{"formula": "SiHF3 adsorbed on Ir(111)", "xc": "r2SCAN+rVV10//rev-vdW-DF2", "remark": "the same calculation in rev-vdW-DF2 missed its lab check on binding energies", "ΔG_ads (harmonic approximation, 200 °C, 10 Pa) [eV]": 0.76, "ΔG_ads (harmonic approximation, 300 °C, 10 Pa) [eV]": 0.97, "ΔG_ads (harmonic approximation, 400 °C, 10 Pa) [eV]": 1.18}